Computed values

Formula	Symmetry	Theory	Result
tetragonal ScTa2Al4	I4/mmm	DFT (r2SCAN)	number of 3d electrons per scandium atom in filled states 1.8; DOS-weighted average of E − EF over occupied Sc 3d states -1.49 eV; number of 5d electrons per tantalum atom in filled states 4.2; DOS-weighted average of E − EF over occupied Ta 5d states -2.03 eV; number of 3p electrons per aluminum atom in filled states 2.3; DOS-weighted average of E − EF over occupied Al 3p states -3.05 eV
Ta3CoGa2C	Fd-3m	DFT (r2SCAN)	number of 5d electrons per tantalum atom in filled states 3.9; DOS-weighted average of E − EF over occupied Ta 5d states -3.23 eV; number of 3d electrons per cobalt atom in filled states 7.9; DOS-weighted average of E − EF over occupied Co 3d states -1.86 eV; number of 4s electrons per gallium atom in filled states 1.0; DOS-weighted average of E − EF over occupied Ga 4s states -7.73 eV
monoclinic Ba2La3NpN6	C2/m	DFT (r2SCAN)	number of 5p electrons per barium atom in filled states 5.8; DOS-weighted average of E − EF over occupied Ba 5p states -13.42 eV; number of 5d electrons per lanthanum atom in filled states 1.6; DOS-weighted average of E − EF over occupied La 5d states -2.74 eV; number of 4f electrons per lanthanum atom in filled states 0.2; DOS-weighted average of E − EF over occupied La 4f states -2.41 eV
tetragonal Ca4La2Bi3O2	I4/mmm	r²SCAN+rVV10	number of 5d electrons per lanthanum atom in filled states 1.9; DOS-weighted average of E − EF over occupied La 5d states -2.99 eV; number of 4f electrons per lanthanum atom in filled states 0.2; DOS-weighted average of E − EF over occupied La 4f states -2.81 eV; number of 6s electrons per bismuth atom in filled states 1.7; DOS-weighted average of E − EF over occupied Bi 6s states -11.29 eV
orthorhombic SrNiZn3	Cmcm	DFT (r2SCAN)	number of 3d electrons per nickel atom in filled states 9.1; DOS-weighted average of E − EF over occupied Ni 3d states -1.73 eV; number of 3d electrons per zinc atom in filled states 10; DOS-weighted average of E − EF over occupied Zn 3d states -7.44 eV
tetragonal La2BiN	P4/nmm	r²SCAN+rVV10	number of 5d electrons per lanthanum atom in filled states 1.6; DOS-weighted average of E − EF over occupied La 5d states -2.25 eV; number of 4f electrons per lanthanum atom in filled states 0.2; DOS-weighted average of E − EF over occupied La 4f states -1.72 eV; number of 6s electrons per bismuth atom in filled states 1.6; DOS-weighted average of E − EF over occupied Bi 6s states -10.04 eV
orthorhombic Sr3Pd2Ga	Pnma	DFT (r2SCAN)	number of 4d electrons per palladium atom in filled states 9.6; DOS-weighted average of E − EF over occupied Pd 4d states -2.90 eV; number of 4s electrons per gallium atom in filled states 1.6; DOS-weighted average of E − EF over occupied Ga 4s states -6.22 eV; number of 4p electrons per gallium atom in filled states 2.6; DOS-weighted average of E − EF over occupied Ga 4p states -2.20 eV
tetragonal HfPdPt	I4mm	DFT (r2SCAN)	number of 5d electrons per hafnium atom in filled states 2.8; DOS-weighted average of E − EF over occupied Hf 5d states -2.84 eV; number of 4d electrons per palladium atom in filled states 9.3; DOS-weighted average of E − EF over occupied Pd 4d states -2.93 eV; number of 5d electrons per platinum atom in filled states 9.0; DOS-weighted average of E − EF over occupied Pt 5d states -3.19 eV
NH4ReCl6	C2/c	r²SCAN+rVV10	number of 3p electrons per chlorine atom in filled states 5.3; DOS-weighted average of E − EF over occupied Cl 3p states -2.84 eV
monoclinic AgGa(SO4)2	C2/m	DFT (r2SCAN)	number of 4d electrons per silver atom in filled states 10; occupied Ag 4d band center relative to the valence band maximum -0.78 eV; number of 4s electrons per gallium atom in filled states 0.5; occupied Ga 4s band center relative to the valence band maximum -9.74 eV; number of 4p electrons per gallium atom in filled states 0.9; occupied Ga 4p band center relative to the valence band maximum -7.85 eV
monoclinic Ni8Zn2Sn	C2/m	DFT (r2SCAN)	number of 3d electrons per nickel atom in filled states 8.9; DOS-weighted average of E − EF over occupied Ni 3d states -1.88 eV; number of 3d electrons per zinc atom in filled states 10; DOS-weighted average of E − EF over occupied Zn 3d states -7.42 eV; number of 5s electrons per tin atom in filled states 1.4; DOS-weighted average of E − EF over occupied Sn 5s states -8.91 eV
orthorhombic lanthanum tungsten nitride	Pmc21	DFT (r2SCAN)	number of 5d electrons per lanthanum atom in filled states 1.2; occupied La 5d band center relative to the valence band maximum -3.37 eV; number of 4f electrons per lanthanum atom in filled states 0.2; occupied La 4f band center relative to the valence band maximum -2.04 eV; number of 5d electrons per tungsten atom in filled states 3.4; occupied W 5d band center relative to the valence band maximum -4.53 eV
monoclinic Sr2BiSnO6	P21/c	DFT (r2SCAN)	number of 5p electrons per tin atom in filled states 0.9; DOS-weighted average of E − EF over occupied Sn 5p states -4.92 eV; number of 2p electrons per oxygen atom in filled states 5.1; DOS-weighted average of E − EF over occupied O 2p states -3.22 eV
monoclinic BaBiAs	C2/m	r²SCAN+rVV10	number of 5p electrons per barium atom in filled states 6.0; DOS-weighted average of E − EF over occupied Ba 5p states -13.66 eV; number of 6s electrons per bismuth atom in filled states 1.9; DOS-weighted average of E − EF over occupied Bi 6s states -10.97 eV; number of 6p electrons per bismuth atom in filled states 3.4; DOS-weighted average of E − EF over occupied Bi 6p states -2.65 eV
tetragonal ScTaVO6	P42nm	r²SCAN+U	number of 3d electrons per scandium atom in filled states 1.1; occupied Sc 3d band center relative to the valence band maximum -3.86 eV; number of 5d electrons per tantalum atom in filled states 2.3; occupied Ta 5d band center relative to the valence band maximum -4.80 eV; number of 3d electrons per vanadium atom in filled states 2.9; occupied V 3d band center relative to the valence band maximum -3.33 eV
hexagonal Mn3Ni3As2P	P-62m	DFT (r2SCAN)	number of 4p electrons per arsenic atom in filled states 4.1; DOS-weighted average of E − EF over occupied As 4p states -4.78 eV; number of 3p electrons per phosphorus atom in filled states 4.0; DOS-weighted average of E − EF over occupied P 3p states -5.39 eV
orthorhombic Ag2HgSiSe2S2	Fmm2	DFT (r2SCAN)	number of 4d electrons per silver atom in filled states 9.8; occupied Ag 4d band center relative to the valence band maximum -3.32 eV; number of 5d electrons per mercury atom in filled states 10; occupied Hg 5d band center relative to the valence band maximum -6.92 eV; number of 3p electrons per silicon atom in filled states 2.2; number of 4p electrons per selenium atom in filled states 4.7
tetragonal YMg4Ag2	P42/mnm	DFT (r2SCAN)	number of 4d electrons per yttrium atom in filled states 2.3; DOS-weighted average of E − EF over occupied Y 4d states -1.56 eV; number of 4d electrons per silver atom in filled states 9.9; DOS-weighted average of E − EF over occupied Ag 4d states -5.41 eV
monoclinic C11H12O3	C2	r²SCAN+rVV10	number of 2p electrons per carbon atom in filled states 2.7; occupied C 2p band center relative to the valence band maximum -5.21 eV; number of 1s electrons per hydrogen atom in filled states 0.7; occupied H 1s band center relative to the valence band maximum -5.37 eV; number of 2p electrons per oxygen atom in filled states 4.4; occupied O 2p band center relative to the valence band maximum -4.00 eV
triclinic Eu2Mo4O15	P-1	DFT (r2SCAN)	number of 5d electrons per europium atom in filled states 1.1; occupied Eu 5d band center relative to the valence band maximum -3.01 eV; number of 4f electrons per europium atom in filled states 6.1; occupied Eu 4f band center relative to the valence band maximum -0.92 eV; number of 4d electrons per molybdenum atom in filled states 3.4; occupied Mo 4d band center relative to the valence band maximum -3.83 eV
orthorhombic Zr2PdN	Cmcm	DFT (r2SCAN)	number of 4d electrons per zirconium atom in filled states 2.7; DOS-weighted average of E − EF over occupied Zr 4d states -2.72 eV; number of 4d electrons per palladium atom in filled states 9.2; DOS-weighted average of E − EF over occupied Pd 4d states -3.32 eV; number of 2p electrons per nitrogen atom in filled states 4.1; DOS-weighted average of E − EF over occupied N 2p states -5.04 eV
monoclinic C17H13ClO2	P21	r²SCAN+rVV10	number of 3p electrons per chlorine atom in filled states 5.1; occupied Cl 3p band center relative to the valence band maximum -3.14 eV
orthorhombic Pd4Pt2B	Fddd	DFT (r2SCAN)	number of 4d electrons per palladium atom in filled states 9.3; DOS-weighted average of E − EF over occupied Pd 4d states -2.63 eV; number of 5d electrons per platinum atom in filled states 9.0; DOS-weighted average of E − EF over occupied Pt 5d states -2.92 eV; number of 2p electrons per boron atom in filled states 2.3; DOS-weighted average of E − EF over occupied B 2p states -5.39 eV
SrAl2Ge2	Pnma	DFT (r2SCAN)	number of 3p electrons per aluminum atom in filled states 2.0; DOS-weighted average of E − EF over occupied Al 3p states -4.53 eV; number of 4s electrons per germanium atom in filled states 1.3; DOS-weighted average of E − EF over occupied Ge 4s states -9.02 eV; number of 4p electrons per germanium atom in filled states 3.5; DOS-weighted average of E − EF over occupied Ge 4p states -2.97 eV